When PCl3 adsorbate on a hydroxylated monoclinic ZrO2(-111) surface with a bridging OH coverage of 4.5 per nm² (adsorbed as the whole molecule, 0.75 per square nanometre) is calculated with r2SCAN+rVV10 (remark: at best metastable, as a reacted form is lower in r2SCAN+rVV10), the shortest bond from adsorbate P to surface Zr is 3.12 Å, the shortest bond from adsorbate Cl to surface Zr is 2.96 Å, the shortest hydrogen bond (O-H···Cl, from the surface's H to the acceptor) is 2.48 Å and the largest change in P-Cl bond length on adsorption is 0.029 Å.